Simulation summary

Ag5Al2 (I4/mmm) (at 5 GPa) was studied in DFT-r2SCAN, where its volume equals 16 A^3/atom.
Ag2GeSSe2 (Cmc21) (-2.4% biaxial strain in the (001) plane) was studied in DFT-HSE06, where its volume equals 24 A^3/atom.
Within HSE06@PBE, ordered Zr0.75Hf0.25O2 (Pmm2) (+4.5% shear strain between [100] and [010]) is found to have a computed band gap of 6.0 eV.
Within mBEEF, LaY2B6 (R-3m) (+1% biaxial strain in the (0001) plane) is found to have a N(E) within ~0.2 eV of EF of 0.419 states/eV per atom, a total energy per atom referenced to zero strain of 1.811 meV per atom and an average in-plane stress (tensile positive) of 2.334 GPa.
Within DFT-PBEsol, Ti3MoAl2 (Cmmm) (+3% biaxial strain in the (100) plane) is found to have a N(E) within ~0.4 eV of EF of 0.651 states/eV per atom, a total energy per atom referenced to zero strain of 22.02 meV per atom and an average in-plane stress (tensile positive) of 7.353 GPa.
Within DFT-PBEsol, Y2AuPt3 (P4mm) (remark: doubtful) is found to have a N(E) within ~0.2 eV of EF of 0.430 states/eV per atom.
Nb3Ru2Mo2 (R-3m) was studied in DFT-PBEsol, where its N(E) within ~0.2 eV of EF equals 0.921 states/eV per atom, its Voigt–Reuss–Hill shear modulus equals 99.25 GPa, its Hill-averaged Young's modulus equals 262.7 GPa, its elastic tensor component C11 equals 381.2 GPa, its elastic tensor component C12 equals 187.6 GPa and its elastic tensor component C13 equals 181.6 GPa.
Ti2CoSb (P21/m) was studied in HISS, where its computed band gap equals 0.0 eV.
Within mBEEF, V4WC4N (R-3m) is found to have a N(E) within ~0.2 eV of EF of 0.503 states/eV per atom.
Na2TiN2 (P-3m1) (on the lattice of Cu2TiN2) was studied in DFT-r2SCAN, where its average nearest-neighbor distance ⟨dNN⟩ equals 2.091 Å and its ⟨dNN⟩ (Na site, 3-fold coordination) equals 2.140 Å.
Ir4SiGe (Pmn21) was studied in r2SCAN+rVV10, where its N(E) within ~0.4 eV of EF equals 0.473 states/eV per atom.
Na4ZnSb2 (R-3m) was studied in DFT-HSE06, where its calculated density equals 2.911 g/cc, its average nearest-neighbor distance ⟨dNN⟩ equals 2.893 Å, its lattice parameter a equals 5.404 Å, its unit-cell parameter c equals 27.12 Å and its mean first-shell distance at the Sb site equals 2.491 Å.
Within DFT-r2SCAN, Ti3Ir2NiGa2Si (Amm2) is found to have a lattice parameter a of 2.979 Å, a unit-cell edge length b of 12.19 Å, a unit-cell parameter c of 7.078 Å, a calculated density of 9.743 g/cc and an average nearest-neighbor distance ⟨dNN⟩ of 2.510 Å.
ordered Hf0.75Ti0.25Fe (P4/mmm) was studied in DFT-r2SCAN, where its ΔEf equals -0.1 eV/atom.
Ta3Os (Pm-3n) (-1.5% uniaxial strain along [110]) was studied in DFT-PBEsol, where its computed band gap equals 0.0 eV.
AlGaP2Te4Se4 (P1) was studied in DFT-PBEsol, where its average electron effective mass equals 0.61 m_e.